Computed values

Task: estimate the HSE06 hybrid DFT result for Fe₇Ni₃ (C2/m, #12).
Answer: calculated E_gap 0.0 eV